DFT results

rhodium monosilicide [Pnma], carbon trapped by the rhodium vacancy by r²SCAN (remark: not checked against measurements) -> log10 of the vacancy concentration per host atom required to trap 50% of the C at 100 °C -24.1, log10 of the vacancy concentration per host atom required to trap 50% of the C at 400 °C -13.5, log10 of the vacancy concentration per host atom required to trap 50% of the C at 800 °C -8.5
niobium disilicide [P6222], carbon trapped by the niobium vacancy by RPBE on rescaled r2SCAN geometries (remark: not checked against measurements) -> log10 of the vacancy concentration per host atom required to trap 50% of the C at 100 °C -13.5, log10 of the vacancy concentration per host atom required to trap 50% of the C at 400 °C -7.9, log10 of the vacancy concentration per host atom required to trap 50% of the C at 800 °C -5.3